{"compound": "H interstitial in amorphous SnO2", "system": "charge -1, as a hydroxyl whose O is bonded to Sn at 2.01 Å, with the next O 2.57 Å from H", "method": "r2SCAN", "remark": "a learned potential made the glass; this method's wavenumbers just missed their lab check", "harmonic O–H bond-stretching wavenumber [cm⁻¹]": 3365, "length of the O–H bond [Å]": 0.982, "q_Bader(H) [e]": 0.54}
{"compound": "H_i defect in amorphous In-Hf oxide, cation ratio In:Hf = 5:1", "system": "charge -1, as a hydroxyl whose O is bonded to In at 2.18 Å, In at 2.26 Å, In at 2.35 Å, with the next O 1.6 Å from H", "method": "r2SCAN", "remark": "a learned potential made the glass; this method's wavenumbers just missed their lab check", "harmonic O–H bond-stretching wavenumber [cm⁻¹]": 2793, "length of the O–H bond [Å]": 1.013, "q_Bader(H) [e]": 0.62}